When Cd3Y4Fe2 [P2/m] is calculated with DFT-r2SCAN, the longitudinal acoustic velocity (polycrystalline average) is 3.854 km s⁻¹, the transverse sound velocity vt of the polycrystalline aggregate is 2.074 km s⁻¹ and the θD from the mean sound velocity is 241.0 K.

When PdNi2Al [P4/mmm] is calculated with DFT-r2SCAN, the longitudinal acoustic velocity (polycrystalline average) is 6.031 km s⁻¹, the transverse sound velocity vt of the polycrystalline aggregate is 3.206 km s⁻¹ and the θD from the mean sound velocity is 463.1 K.

We ran SevenNet-l3i5 (machine-learned potential) on Fe8Co4GaGe3 [P-43m] and found that its longitudinal acoustic velocity (polycrystalline average) is 4.564 km s⁻¹, its transverse sound velocity vt of the polycrystalline aggregate is 1.823 km s⁻¹ and its θD from the mean sound velocity is 270.5 K.

We ran MACE-MPA-0 (machine-learned potential) on ZrCo5 [F-43m] and found that its longitudinal acoustic velocity (polycrystalline average) is 5.711 km s⁻¹, its transverse sound velocity vt of the polycrystalline aggregate is 2.823 km s⁻¹ and its θD from the mean sound velocity is 403.6 K.